Computed values

compound  symmetry  theory  result
V$_{16}$AlIn  C2/m  r²SCAN  mean nearest-neighbour (NN) distance of aluminum for a coordination number of 14 2.854 Å; mean nearest-neighbour (NN) distance of indium for a coordination number of 14 2.881 Å
Mg3AlSc2Cd2  Immm  r²SCAN  mean nearest-neighbour (NN) distance of aluminum for a coordination number of 14 3.232 Å